Computed values

Q: What does r²SCAN give for AlFeMn₂ (Pmm2, orthorhombic)?
A: The mean Bader charge (Mn) is -0.03 e, the mean Bader charge (Fe) is -0.97 e and the mean Bader charge (Al) is 1.04 e.